First-principles data

Ti [P63/mmc], V on Ti's site at the prismatic ⟨a⟩ edge dislocation, Burgers vector 1/3⟨11-20⟩, line along [0001], glide plane (1-100), one defect per 9.2 Å of line by GGA-PBEsol -> shortest bond length of V at the dislocation core 2.57 Å, Löwdin charge on V at the dislocation core 0.07 e, lowest-energy site to core center distance 3.0 Å, Voronoi excess volume of its most favourable core site before segregation -4.4 %
cubic RuAl [Pm-3m, No. 221], V substituting for Ru at the (110) antiphase boundary, with a shift of 1/2[1-11], after sliding sideways from the ideal structure by r²SCAN -> nearest-neighbor distance of V on the site nearest the fault plane 2.495 Å, d<sub>NN</sub>(V) far from the fault 2.707 Å, relaxation volume at a bulk-like site far from the fault plane 2.3 Å3
cubic Ir [Fm-3m, No. 225], vanadium replacing iridium at the pure edge (1/2)⟨110⟩ dislocation, Burgers vector 1/2⟨110⟩, line along ⟨112⟩, glide plane (111), one defect per 9.4 Å of line by GGA-PBEsol -> d<sub>NN</sub>(V) in the bulk 2.68 Å, net charge on the vanadium atom from Löwdin population analysis, in the bulk 0.29 e
an extra V atom in amorphous SiO2, charge +3, mean over cells' lowest sites by r²SCAN (remark: this method missed its lab check; a learned potential made the glass) -> shortest V–X distance (X = any atom) 1.89 Å